DFT results

With r2SCAN, we obtain for an O atom (bonded to 2 Ga and 1 Zn; 2.85 Å from the defect) at an O vacancy holding two H (charge +2; as one H on metal and a hydroxyl; the missing O was bonded to 3 Ga; nearest metals Ga at 1.6 Å, Ga at 2.6 Å, Ga at 3.0 Å, Ga at 3.3 Å and Ga at 3.3 Å) in amorphous oxide of Ga and Zn in the atomic ratio 5:1 (remark: not checked against measurements; a learned potential made the glass; without the cell's charged background, about 0.2 eV higher per unit of positive charge; with the core hole its sign may differ) an initial-state O 1s core-level shift (CLS) from the mean O binding energy in the defect-free film of -0.05 eV and an O 1s binding energy shift without final-state effects, relative to the same atom in the absence of the defect of 0.48 eV.
Calculations on an yttrium-for-germanium substitution next to a nitrogen-for-oxygen substitution in α-quartz GeO2 [P3121] (charge 0, spin 1, about C1 symmetry, nucleus: O with 2 Ge at 1.75 Å, 3.17 Å from the atom with the most spin) with HSE06 yield a ¹⁷O isotropic hyperfine coupling constant of -3.14 MHz, a ¹⁷O anisotropic HFCC A_aniso (A∥ = A_iso + 2A_aniso) of -0.90 MHz, a ¹⁷O quadrupolar coupling constant CQ of -7.47 MHz, a quadrupole asymmetry parameter of 0.65, a N↑ − N↓ in the atom's Voronoi cell of 0.010 electrons and a local s-channel spin population (PAW-sphere projection) of 0.001 electrons.
With RPBE//rev-vdW-DF2, we obtain for the reaction TiCpCl3* → TiCl3* + (Cp)* on Al-terminated Al3Ti(110) precovered with 17.1 Al per nm² (1.4 nm² surface supercell) (remark: the barrier may be too high, as the path starts above the reactants' lowest state; DFT didn't follow the whole path) an Ea from the adsorbed reactant of 1.55 eV and an apparent activation energy relative to the gas-phase reactant of 1.59 eV.
With HSE06, we obtain for O-deficient site (V_O) with 2 H added, close to the monoclinic HfO2(001)/a-SiO2 interface (2.5 Å from interface 1 in m-HfO2) (remark: one site in one model; this method missed its lab check) an ε(+2/0) − E_VBM (monoclinic HfO2) of 3.65 eV and an ε(0/-2) − E_VBM (monoclinic HfO2) of 5.20 eV.
With DD-PBE0 on HSE06 geometries, we obtain for a zirconium-for-hafnium substitution next to a lanthanum-for-hafnium substitution in monoclinic HfO2 (charge +2, spin 3/2, about C1 symmetry, nucleus: O with 1 O at 2.10 Å and 4 Hf at 2.20 to 2.45 Å, 8.04 Å from the atom with the most spin) a ¹⁷O isotropic hyperfine coupling constant of -24.0 MHz, a ¹⁷O anisotropic HFCC A_aniso (A∥ = A_iso + 2A_aniso) of -24.1 MHz, a ¹⁷O quadrupolar coupling constant CQ of -7.09 MHz and a N↑ − N↓ in the atom's Voronoi cell of 0.445 electrons.
With harmonic transition-state theory on optB88-vdW//rev-vdW-DF2, we obtain for the reaction H2* → 2 H* on Si-terminated PtSi(011) (axes b < a < c) precovered with 5.1 H per nm² (1.58 nm² cell) (remark: the same calculation in rev-vdW-DF2 missed its lab check on clean surfaces' barriers) a log10 kf(200 °C) in s⁻¹ of 1.8, a log10 kf(300 °C) in s⁻¹ of 3.2, a log10 kf(400 °C) in s⁻¹ of 4.2, a log10 of the reverse reaction rate per site in s⁻¹ at unit coverages and 300 °C of 8.4 and a log10 of the unblocked reaction probability per gas-surface encounter at 300 °C (no blocking by the layer) of -8.5.
Calculations on a Hf atom (bonded to 6 O at 1.93 to 2.32 Å; 5.0 Å into the amorphous HfO2 from the SiO2/HfO2 interface nearest the channel's upper face) in a stack of HfO2/nitrided SiO2 on Si(001) with r2SCAN ΔSCF on HSE06 geometries (remark: atoms' shifts narrowly missed their lab check; one small model of the interface; a final state kept from drawing electrons into an empty level; the frozen core made Hf's shifts 21% too large in test molecules) yield a Hf 4f core-level shift with respect to the mean binding energy in the a-HfO2 interior of -0.20 eV.
With PBE0-D3(BJ)/SMD//B3LYP-D4, we obtain for the aqueous cleavage of the Hf-O bond of Hf(OH)3-OY(OH)2(H2O) (a cluster model of doped or mixed HfO2) by F⁻ (microsolvated by 3 extra waters, 1 mol/L etchant, metal binds the entering ligand first) (remark: this method missed its lab check; the change with temperature is unreliable; the metal has fewer neighbors than in many solids, so may react far more easily than its film; the metal may hold too few waters; ωB97M-V's barriers on metals are below measured ones; forms with a further bridge, which can be much lower, were left out) a log10 of the Eyring rate constant per bond (s⁻¹) at 80 °C and 1 M etchant of 6.8.
With r2SCAN, we obtain for S on Sb's site in zinc-blende GaSb [F-43m] (charge +1, Td symmetry, local vibrational mode: the only one, mostly of atoms other than the defect's S, in a phonon gap) (remark: its lab check passed, but had no case like this) a vibrational frequency in the harmonic approximation of 169 cm-1 and a harmonic wavenumber for a supercell of 64 lattice sites with single-k-point sampling of 169 cm-1.
With r2SCAN, we obtain for B on Ga's site next to In on Ga's site in wurtzite GaN [P63mc] (in its lowest form at each charge) (remark: one charge would lose its carrier to a band; not checked against measurements) a (+/0) CTL above the VBM of -0.32 eV, a pressure coefficient of ε(+1/0) − EV of -43 meV/GPa and a pressure coefficient of the (+1/0) transition level relative to the conduction band, as depth below the CBM of 79 meV/GPa.
With r2SCAN ΔSCF, we obtain for the nearest metal to an H on metal at an O vacancy holding one H (charge -1; with two electrons trapped on metals) in a-In–Ga–Zn–O with cation ratio In:Ga:Zn = 5:1:6 (remark: not checked against measurements; a learned potential made the glass; most sites may ionize in a larger cell; some sites aren't minima in HSE06; some sites include a lasting rearrangement of the glass; most sites are probably less stable than at charge +1) a 1σ spread of the Zn 2p core-level binding-energy shift over 13 sites where that atom is Zn of 0.19 eV.
With HSE06 on r2SCAN geometries, we obtain for an O atom (bonded to 3 Ga; 2.80 Å from the defect) at an O vacancy holding one H (charge -1; as H on metal; the missing O was bonded to 1 Ga and 3 Zn; nearest metals Ga at 1.8 Å, Zn at 2.6 Å, Zn at 2.6 Å, Zn at 2.7 Å and Ga at 2.8 Å) in amorphous oxide of Ga and Zn in the atomic ratio 1:1 (remark: such values missed their lab check; a learned potential made the glass; metals trap two of the electrons; includes a lasting rearrangement of the glass) a ¹⁷O quadrupole coupling C_Q (eQV_zz/h) of 6.05 MHz.